Relaxed structures from a DFT study of Sn on Ga's site at the As core of the 90° Shockley partial in GaAs (F-43m)

They can include metastable forms and reference structures, such as a clean host or a free molecule. Learned potentials proposed many of the starting structures, and made any amorphous part.

The defect in the dipole's cell (As288Ga287Sn, net moment 1 μB), relaxed in r2SCAN:
576
Lattice="19.6274 -19.6999 0.0151 21.968 19.6999 -0.0305 0 0 16.0337" pbc="T T T"
Ga 22.723 -15.996 0.009
As 22.624 -13.539 0.007
Ga 18.002 -12.711 0.01
As 17.966 -10.253 0.008
As 10.982 -10.247 0.018
As 24.879 -10.235 0.002
Ga 20.286 -9.441 0.007
As 20.312 -6.985 0.01
As 27.202 -6.989 0.003
Ga 22.627 -6.171 0.007
Ga 29.506 -6.202 0.016
Ga 8.596 -6.114 0.015
Ga 15.702 -6.14 0.001
As 8.503 -3.658 0.016
As 15.827 -3.685 -0.002
As 22.725 -3.716 0.01
As 29.561 -3.744 0.005
Ga 3.812 -2.864 0.011
Ga 18.185 -2.871 0.005
Ga 25.038 -2.916 0.005
As 25.227 -0.458 0.013
As 18.519 -0.426 0.006
Ga 1.11 0.417 0.017
Ga 20.833 0.424 -0.007
As 35.447 2.826 -0.005
As 21.134 2.871 0.004
As 14.357 2.998 -0.008
As 28.169 2.985 0.004
Ga 16.639 3.748 0.003
Ga 23.462 3.711 0.004
Ga 37.758 3.712 -0.018
As 30.605 6.112 0.024
As 16.71 6.182 0.006
As 23.578 6.165 0.003
Ga 19.002 6.99 0
Ga 25.905 6.986 0.006
Ga 32.944 6.965 -0.007
As 12.134 9.409 -0.014
As 19.024 9.436 0.001
As 25.945 9.444 -0.001
Ga 14.431 10.199 0.023
Ga 21.319 10.265 -0.007
Ga 28.273 10.263 0.007
As 21.282 12.72 -0.014
As 28.247 12.727 -0.009
Ga 16.691 13.461 -0.015
Ga 23.583 13.546 -0.016
As 23.475 16.001 -0.027
Ga 18.856 16.797 -0.025
As 3.45 -0.414 0.075
Ga 7.907 0.398 0.057
Ga 30.62 3.627 0.073
As 14.408 12.637 0.06
Ga 31.87 -3.02 0.188
Ga 13.882 0.617 0.271
As 32.417 -0.627 0.663
Ga 11.639 0.609 1.305
As 34.71 -0.616 1.723
Ga 12.178 -6.049 1.943
As 12.239 -3.567 1.853
As 10.967 2.931 1.897
Ga 8.703 7.009 1.946
As 16.984 -16.815 2.005
Ga 19.289 -15.984 2.012
As 19.171 -13.532 2.011
As 26.045 -13.506 1.989
Ga 14.474 -12.742 2.013
Ga 21.477 -12.716 2.01
As 14.466 -10.261 2.008
As 21.439 -10.261 2.009
As 28.306 -10.259 1.99
Ga 30.616 -9.511 2
Ga 9.818 -9.386 2.027
Ga 16.801 -9.434 2.015
Ga 23.741 -9.437 2.01
As 30.607 -7.083 2.005
As 16.836 -6.967 2.021
As 23.765 -6.985 2.01
As 9.828 -6.895 2.015
Ga 19.172 -6.157 2.017
Ga 26.072 -6.183 2.006
As 5.026 -3.668 2.023
As 19.291 -3.697 2.026
As 26.153 -3.725 2.009
Ga 28.464 -2.967 2.014
Ga 35.107 -3.032 1.992
Ga 21.623 -2.866 2.02
Ga 14.681 -2.81 1.982
As 28.786 -0.501 2.028
As 21.888 -0.411 2.029
Ga 17.49 0.409 2.039
Ga 24.206 0.449 2.039
Ga 39.291 0.434 1.969
As 4.237 2.872 1.998
As 17.713 2.865 2.008
As 24.61 2.883 2.012
Ga 34.166 3.579 2
Ga 20.014 3.698 2.013
Ga 6.491 3.753 1.96
Ga 13.21 3.817 1.97
As 34.101 6.078 1.99
As 13.27 6.235 2.002
As 20.126 6.153 2.006
As 27.076 6.167 2.017
Ga 29.436 6.947 2.04
Ga 15.574 6.979 2.01
Ga 22.432 6.99 2.008
As 15.583 9.414 2.021
As 22.471 9.447 2.001
As 29.463 9.434 2.011
Ga 17.871 10.237 2.006
Ga 24.784 10.277 2.002
As 17.836 12.684 2
As 24.761 12.736 1.993
Ga 20.119 13.522 1.992
Ga 27.08 13.572 1.998
As 20.012 15.975 1.977
Ga 22.29 16.817 1.976
As 21.971 19.273 1.983
Ga 32.893 -6.307 2.103
Ga 7.346 -2.79 2.062
As 15.202 -0.401 2.063
Ga 4.65 0.424 2.063
As 31.714 2.775 2.132
Ga 26.975 3.708 2.053
As 32.857 -3.876 2.212
As 7.032 -0.337 2.202
Ga 31.052 0.396 2.418
As 11.752 -0.361 3.634
Ga 11.19 -2.749 3.914
As 38.087 -0.429 3.901
Ga 35.707 0.415 3.852
Ga 9.856 3.8 3.926
As 9.845 6.232 3.943
As 20.44 -16.823 4.015
Ga 22.732 -15.995 4.02
As 15.678 -13.541 4.012
As 22.619 -13.545 4.015
Ga 18.001 -12.717 4.013
Ga 24.91 -12.724 4.009
As 10.981 -10.26 4.024
As 17.972 -10.259 4.014
As 24.865 -10.278 4.011
Ga 27.16 -9.483 4
Ga 13.305 -9.386 4.004
Ga 20.291 -9.442 4.013
As 20.326 -6.985 4.015
As 27.157 -7.049 4.01
As 13.322 -6.898 3.984
Ga 29.468 -6.345 4.011
Ga 22.639 -6.158 4.013
Ga 15.678 -6.11 4.024
Ga 8.674 -5.998 4.026
As 29.459 -3.929 4.006
As 36.241 -3.769 4.014
As 22.753 -3.701 4.015
As 15.77 -3.645 4.035
As 8.7 -3.492 4.03
Ga 3.788 -2.876 4.016
Ga 18.15 -2.853 4.03
Ga 25.066 -2.88 4.013
As 3.448 -0.421 4.017
As 25.329 -0.423 4.009
Ga 1.134 0.423 3.993
Ga 27.626 0.413 3.954
As 28.144 2.834 4.042
As 14.283 2.867 3.959
As 21.142 2.874 4.019
As 35.421 2.857 3.986
As 7.572 2.998 3.99
Ga 16.578 3.678 4.006
Ga 23.47 3.717 4.021
Ga 37.758 3.701 3.972
As 16.682 6.132 4.011
As 23.589 6.175 4.012
Ga 32.941 6.948 4.005
Ga 12.136 7.014 4.003
Ga 18.979 6.959 4.009
Ga 25.916 7.009 4.018
As 12.129 9.441 4.008
As 19.013 9.41 4.005
As 25.966 9.473 4.006
Ga 14.44 10.188 4.031
Ga 21.308 10.25 4.005
Ga 28.301 10.307 4.008
As 21.275 12.705 3.996
As 28.307 12.79 3.997
Ga 16.69 13.48 4.009
Ga 23.574 13.534 3.994
As 23.46 15.988 3.982
Ga 18.856 16.818 3.969
As 18.487 -0.407 4.096
Ga 14.049 0.394 4.051
Ga 20.82 0.425 4.066
Ga 30.572 3.615 4.128
As 30.595 6.1 4.07
As 14.426 12.617 4.064
Ga 31.672 -3.053 4.214
Ga 8.07 0.609 4.289
As 31.158 -0.646 4.738
Ga 10.307 0.6 5.329
As 28.866 -0.619 5.784
As 34.799 -0.479 5.896
Ga 39.254 0.42 5.92
As 10.938 2.922 5.907
As 16.961 -16.824 6.01
Ga 19.274 -15.996 6.017
As 19.162 -13.54 6.021
As 26.044 -13.505 6.027
Ga 14.51 -12.7 6.016
Ga 21.471 -12.723 6.021
As 21.432 -10.267 6.02
As 28.309 -10.262 6.004
As 14.485 -10.232 6.005
Ga 30.611 -9.49 6.03
Ga 9.818 -9.389 6.028
Ga 16.818 -9.423 6.016
Ga 23.734 -9.444 6.013
As 30.606 -7.06 6.037
As 16.854 -6.964 6.012
As 23.756 -6.994 6.019
As 9.827 -6.899 6.028
Ga 19.188 -6.153 6.018
Ga 26.062 -6.203 6.017
Ga 12.174 -6.051 6.008
As 26.13 -3.755 6.022
As 5.001 -3.698 6.013
As 19.315 -3.698 6.017
As 12.226 -3.565 6.007
Ga 28.43 -3.025 5.989
Ga 21.649 -2.864 6.023
Ga 35.084 -2.945 5.998
Ga 7.307 -2.81 6.013
As 21.977 -0.416 6.036
Ga 24.296 0.44 6.033
As 4.233 2.877 6.013
As 17.689 2.863 6.02
As 24.615 2.886 6.024
Ga 13.229 3.711 5.972
Ga 20.004 3.69 6.019
Ga 26.97 3.706 6.02
Ga 34.237 3.691 6.027
Ga 6.498 3.755 6.019
As 20.119 6.149 6.016
As 13.255 6.16 5.991
As 27.074 6.166 6.019
As 34.156 6.154 6.006
Ga 8.708 7 5.965
Ga 15.554 6.95 6.015
Ga 22.428 6.982 6.015
Ga 29.419 6.98 6.045
As 15.578 9.39 6.029
As 22.467 9.438 6.01
As 29.456 9.455 6.019
Ga 17.869 10.218 6.007
Ga 24.78 10.266 6.01
As 17.843 12.664 6
As 24.751 12.722 5.999
Ga 20.119 13.529 5.996
Ga 27.067 13.549 5.995
As 20.012 15.987 5.978
Ga 22.292 16.828 5.983
As 21.979 19.287 5.96
Ga 32.903 -6.301 6.076
As 32.874 -3.867 6.139
Ga 14.635 -2.782 6.062
As 6.751 -0.401 6.094
Ga 4.472 0.415 6.054
Ga 17.304 0.42 6.092
As 31.91 2.821 6.136
As 14.916 -0.331 6.207
Ga 32.57 0.436 6.406
As 10.197 -0.387 7.638
Ga 10.813 -2.774 7.914
Ga 27.902 0.42 7.929
Ga 35.935 0.386 7.868
Ga 9.87 3.77 7.927
As 20.431 -16.824 8.024
Ga 22.723 -15.996 8.026
As 15.681 -13.53 8.024
As 22.624 -13.539 8.025
Ga 18.003 -12.709 8.027
Ga 24.906 -12.679 8.018
As 10.982 -10.248 8.035
As 17.971 -10.248 8.025
As 24.879 -10.236 8.019
Ga 13.316 -9.412 8.013
Ga 20.292 -9.433 8.025
Ga 27.183 -9.438 8.008
As 20.327 -6.975 8.027
As 27.204 -6.989 8.021
As 13.355 -6.94 7.991
Ga 22.644 -6.151 8.026
Ga 29.509 -6.206 8.035
Ga 8.595 -6.114 8.033
Ga 15.705 -6.138 8.02
As 36.241 -3.799 7.981
As 8.502 -3.658 8.033
As 15.831 -3.683 8.016
As 22.769 -3.691 8.028
As 29.565 -3.748 8.028
Ga 3.811 -2.863 8.028
Ga 18.19 -2.867 8.026
Ga 25.09 -2.862 8.026
As 18.532 -0.423 8.028
As 25.508 -0.419 7.965
As 38.232 -0.437 7.956
Ga 1.109 0.417 8.034
Ga 20.855 0.421 8.022
As 35.447 2.824 8.009
As 7.627 2.878 8
As 21.139 2.871 8.023
As 28.186 2.861 7.993
As 14.355 2.999 8.011
Ga 23.469 3.71 8.026
Ga 37.757 3.711 7.998
Ga 16.636 3.751 8.022
As 30.602 6.113 8.038
As 9.839 6.204 7.964
As 16.708 6.185 8.024
As 23.58 6.164 8.022
Ga 12.137 6.976 7.994
Ga 18.999 6.993 8.019
Ga 25.91 6.98 8.025
Ga 32.941 6.963 8.011
As 12.134 9.406 8.004
As 19.022 9.438 8.018
As 25.946 9.441 8.017
Ga 14.434 10.188 8.031
Ga 21.318 10.268 8.012
Ga 28.272 10.264 8.026
As 21.281 12.722 8.004
As 28.246 12.728 8.009
Ga 16.693 13.459 7.996
Ga 23.582 13.549 8.002
As 23.474 16.003 7.991
Ga 18.858 16.799 7.983
As 3.449 -0.414 8.092
Ga 7.907 0.398 8.075
Ga 30.589 3.629 8.087
As 14.415 12.621 8.06
Ga 31.88 -3.032 8.195
Ga 13.876 0.619 8.291
As 32.453 -0.641 8.656
Ga 11.635 0.61 9.325
As 34.725 -0.625 9.737
As 12.239 -3.567 9.869
As 10.965 2.932 9.915
As 16.982 -16.815 10.022
Ga 19.287 -15.984 10.029
As 19.171 -13.531 10.028
As 26.045 -13.506 10.007
Ga 14.475 -12.74 10.029
Ga 21.478 -12.713 10.027
As 14.469 -10.258 10.025
As 21.443 -10.258 10.026
As 28.305 -10.258 10.009
Ga 30.614 -9.511 10.018
Ga 9.818 -9.386 10.044
Ga 16.804 -9.431 10.032
Ga 23.745 -9.43 10.027
As 30.608 -7.085 10.025
As 16.843 -6.963 10.038
As 23.775 -6.977 10.027
As 9.829 -6.895 10.032
Ga 19.18 -6.151 10.033
Ga 26.081 -6.166 10.024
Ga 12.178 -6.048 9.96
As 5.025 -3.667 10.041
As 19.309 -3.691 10.04
As 26.185 -3.709 10.028
Ga 35.126 -3.042 10
Ga 21.648 -2.856 10.03
Ga 28.495 -2.921 10.037
Ga 14.68 -2.809 9.998
As 28.823 -0.463 9.98
As 21.982 -0.409 10.02
Ga 24.346 0.425 9.988
Ga 39.279 0.432 9.979
As 4.237 2.872 10.015
As 17.713 2.868 10.025
As 24.639 2.874 10.017
Ga 34.158 3.58 10.012
Ga 20.015 3.701 10.027
Ga 27.011 3.671 10.028
Ga 6.491 3.753 9.977
Ga 13.208 3.818 9.988
As 27.089 6.141 10.021
As 34.105 6.08 10.006
As 13.268 6.236 10.02
As 20.125 6.155 10.023
Ga 8.702 7.01 9.964
Ga 15.572 6.981 10.029
Ga 22.432 6.99 10.024
As 15.581 9.416 10.039
As 22.471 9.448 10.018
As 29.463 9.434 10.028
Ga 17.869 10.239 10.022
Ga 24.784 10.278 10.016
As 17.833 12.686 10.016
As 24.76 12.737 10.009
Ga 20.116 13.524 10.008
Ga 27.079 13.573 10.016
As 20.007 15.977 9.992
Ga 22.286 16.818 9.993
As 21.962 19.274 9.997
Ga 32.904 -6.339 10.102
Ga 7.345 -2.79 10.08
As 15.201 -0.399 10.078
Ga 4.648 0.424 10.081
Ga 17.488 0.412 10.051
As 31.716 2.787 10.127
Ga 29.437 6.947 10.053
As 32.893 -3.92 10.188
As 7.031 -0.337 10.22
Ga 31.104 0.399 10.375
As 11.751 -0.361 11.651
Ga 11.19 -2.75 11.93
As 38.085 -0.43 11.92
Ga 35.703 0.41 11.878
Ga 9.855 3.802 11.943
As 20.44 -16.822 12.032
Ga 22.732 -15.993 12.037
As 15.677 -13.543 12.028
As 22.62 -13.542 12.031
Ga 18.001 -12.718 12.03
Ga 24.911 -12.719 12.026
As 10.982 -10.26 12.04
As 17.973 -10.259 12.03
As 24.869 -10.271 12.027
Ga 27.164 -9.47 12.019
Ga 13.305 -9.386 12.02
Ga 20.293 -9.44 12.03
As 20.331 -6.982 12.031
As 27.166 -7.033 12.029
As 13.323 -6.898 11.999
Ga 29.475 -6.313 12.027
Ga 22.646 -6.152 12.03
Ga 15.679 -6.109 12.038
Ga 8.674 -5.999 12.042
As 29.502 -3.898 12.02
As 36.241 -3.771 12.035
As 22.77 -3.696 12.029
As 15.774 -3.643 12.048
As 8.699 -3.492 12.047
Ga 3.785 -2.876 12.033
Ga 18.154 -2.851 12.036
Ga 25.086 -2.871 12.03
As 3.444 -0.421 12.033
As 25.391 -0.421 12.025
Ga 1.128 0.423 12.008
Ga 20.847 0.422 12.037
Ga 27.718 0.383 11.982
As 14.282 2.868 11.975
As 21.15 2.872 12.026
As 35.414 2.854 12
As 7.572 2.998 12.007
Ga 16.577 3.681 12.022
Ga 23.482 3.706 12.02
Ga 37.752 3.698 11.989
As 16.68 6.136 12.03
As 9.845 6.233 11.96
As 23.594 6.167 12.022
Ga 32.942 6.946 12.02
Ga 12.135 7.015 12.021
Ga 18.978 6.961 12.025
Ga 25.921 7.001 12.014
As 12.129 9.442 12.026
As 19.01 9.413 12.022
As 25.968 9.467 12.015
Ga 21.306 10.252 12.021
Ga 28.301 10.305 12.023
As 21.271 12.707 12.013
As 28.307 12.788 12.013
Ga 16.689 13.479 12.027
Ga 23.572 13.535 12.01
As 23.456 15.988 11.999
Ga 18.854 16.817 11.988
As 18.505 -0.407 12.094
Ga 14.048 0.395 12.065
As 28.154 2.827 12.053
Ga 30.571 3.607 12.133
As 30.599 6.095 12.082
Ga 14.439 10.19 12.052
As 14.424 12.617 12.086
Ga 31.754 -3.076 12.177
Ga 8.07 0.61 12.306
As 31.393 -0.684 12.563
Ga 10.307 0.6 13.346
As 29.07 -0.586 13.773
As 34.841 -0.479 13.948
Ga 39.252 0.419 13.94
As 10.939 2.923 13.924
As 16.959 -16.825 14.027
Ga 19.272 -15.996 14.034
As 19.162 -13.54 14.037
As 26.044 -13.503 14.043
Ga 14.507 -12.704 14.032
Ga 21.472 -12.721 14.037
As 21.435 -10.264 14.037
As 28.31 -10.258 14.021
As 14.483 -10.236 14.021
Ga 30.611 -9.481 14.046
Ga 9.819 -9.389 14.043
Ga 16.815 -9.426 14.031
Ga 23.738 -9.437 14.029
As 16.851 -6.966 14.027
As 23.765 -6.984 14.036
As 9.828 -6.899 14.044
Ga 19.184 -6.156 14.031
Ga 26.072 -6.179 14.034
Ga 12.175 -6.051 14.024
As 5 -3.698 14.028
As 19.308 -3.7 14.028
As 26.162 -3.725 14.04
As 12.227 -3.565 14.022
Ga 28.468 -2.956 13.994
Ga 21.641 -2.87 14.026
Ga 35.091 -2.946 14.027
Ga 7.306 -2.81 14.029
As 21.948 -0.42 14.032
Ga 24.254 0.441 13.999
As 4.233 2.878 14.029
As 17.692 2.863 14.032
As 24.615 2.883 14.038
Ga 13.229 3.711 13.989
Ga 20.007 3.687 14.026
Ga 26.964 3.729 14.004
Ga 34.228 3.68 14.043
Ga 6.497 3.756 14.036
As 20.121 6.146 14.028
As 34.153 6.146 14.023
As 13.256 6.16 14.009
As 27.071 6.183 14.028
Ga 8.709 7.003 13.981
Ga 15.554 6.954 14.035
Ga 22.43 6.978 14.024
As 22.468 9.436 14.023
As 29.458 9.453 14.036
Ga 17.868 10.219 14.026
Ga 24.781 10.262 14.021
As 17.84 12.665 14.02
As 24.751 12.719 14.013
Ga 20.116 13.529 14.014
Ga 27.067 13.548 14.011
As 20.008 15.987 13.999
Ga 22.289 16.827 14.002
As 21.978 19.287 13.978
As 30.607 -7.051 14.052
Ga 32.905 -6.292 14.102
Ga 14.637 -2.781 14.075
As 6.75 -0.401 14.11
Ga 4.471 0.415 14.069
Ga 17.313 0.419 14.092
As 31.903 2.795 14.143
Ga 29.424 6.976 14.056
As 15.575 9.396 14.053
As 32.878 -3.862 14.166
As 14.922 -0.332 14.216
Ga 32.591 0.409 14.383
As 10.197 -0.388 15.654
Ga 10.814 -2.774 15.929
Sn 27.751 0.391 15.859
Ga 35.955 0.394 15.91
Ga 9.871 3.77 15.943
As 20.431 -16.825 16.04
As 15.68 -13.531 16.041
Ga 24.906 -12.679 16.034
Ga 13.316 -9.413 16.029
Ga 27.183 -9.438 16.024
As 13.354 -6.941 16.007
As 36.236 -3.798 16.013
As 38.245 -0.437 15.986
As 7.628 2.879 16.016
As 9.84 6.204 15.98
Ga 12.138 6.977 16.01
